Computed values

compound; symmetry; method; result
Sc2TiRh5Si2; P4/mbm; r2SCAN meta-GGA; "unscreened plasma energy of free electrons 4.08 eV; least unscreened plasma energy over polarisations 1.58 eV; lowest plasmon 18.68 eV; sunlight absorbed by an opaque piece 44 %; daylight through a 10 nm film 23 %; width of hyperbolic range 0.00 eV"
CaYV2O6; P21; r2SCAN+U shifted to the HSE06 gap; "calculated onset above band gap 0.09 eV; onset of direct absorption at 10 per μm 2.07 eV; efficiency of an ideal solar cell 0.5 μm thick by direct absorption 19.5 %"